With optB86b-vdW, we obtain for a bilayer of BiTeBr (Te-Bi-Br from the bottom) on BiTeBr (Br-Bi-Te from the bottom) in AcB BcA stacking (stacking order: bottom → top, anions: uppercase) (remark: not checked against measurements; sensitive to the choice of valence shells) an energy relative to AcB CaB stacking of 116.17 meV per unit cell and a spacing of the atomic planes bounding the van der Waals gap of 3.988 Å.
Calculations on a bilayer of SnSSe (S-Sn-Se from the bottom) on SnSSe (Se-Sn-S from the bottom) in AcB BcA stacking (stacking order: bottom → top, anions: uppercase) with HSE06-D3(BJ) on r2SCAN+rVV10 geometries (remark: not checked against measurements; sensitive to the layer spacing, which this method didn't relax) yield an energy relative to AcB CaB stacking of 125.82 meV per unit cell.